First-principles data

[harmonic transition-state theory on rev-vdW-DF2] elementary step Al(C2H5)3* → Al(C2H5)2* + C2H5* over the Al termination of θ-CuAl2(001) in the presence of 1.1 preadsorbed acac ligands per nm², 1.83 nm² cell, acac: acetylacetonate (remark: this method missed its lab check on clean surfaces' barriers; may be too fast, as any rise to the separated fragments isn't counted): log10 of the probability of reaction per impinging gas molecule at 300 °C, provided the layer does not block it = 0.0
[harmonic transition-state theory on rev-vdW-DF2] NH3(ads) → NH2(ads) + H(ads) on Mo(110) at an O precoverage of 8.0 nm⁻², 1.12 nm² cell (remark: this method missed its lab check on clean surfaces' barriers; any barrier to entering the layer is left out): log10 of the probability of reaction per impinging gas molecule at 300 °C, provided the layer does not block it = -1.3